## IrCl₃ + AlI₃ → IrCl₂I + AlClI₂ (gas-phase ligand exchange)
ωB97X-D3(BJ) results
length of the newly formed Ir–I bond in the first product: 2.47 Å
BO_Mayer(Ir–I) of the new bond in product 1: 1.21
partial atomic charge (Hirshfeld) on Ir in product 1: 0.20 e

## gas-phase protolysis Ir(acac)3 + HI → Ir(acac)2I + Hacac, Hacac: acetylacetone (enol), acac: acetylacetonate
ωB97X-D3(BJ) results
length of the newly formed Ir–I bond in the first product: 2.52 Å
BO_Mayer(Ir–I) of the new bond in product 1: 1.07
partial atomic charge (Hirshfeld) on Ir in product 1: 0.31 e
distance between the newly bonded H and O atoms in the second product: 1.01 Å
MBO of the newly formed H–O bond in product 2: 0.86